Calculated properties

According to r²SCAN, CsRb3Cd4O2Te4 in P1 has an average volume per atom of 31.9 Å³/atom.